At the r2SCAN level, a Zn atom (bonded to 4 O; 2.91 Å from the defect) at an O vacancy holding one H (charge +1; as H on metal; the missing O was bonded to 1 Ga and 3 Zn; nearest metals Ga at 1.8 Å, Zn at 2.1 Å, Zn at 2.3 Å, Zn at 2.8 Å and Zn at 2.9 Å) in amorphous InGaZnO4 (cooled at 270 K/ps) (remark: such values missed their lab check; a learned potential made the glass) shows a ⁶⁷Zn quadrupolar coupling constant C_Q of -22.0 MHz and an EFG asymmetry parameter η of 0.78.